{"compound": "TiAg2In", "space_group": "P2/m", "system": "on the lattice of ZrAg2In", "method": "DFT-PBEsol", "mean distance to the closest neighbouring atom [angstrom]": 2.772, "⟨d⟩ from the Ti site to its 14 NNs [angstrom]": 3.089}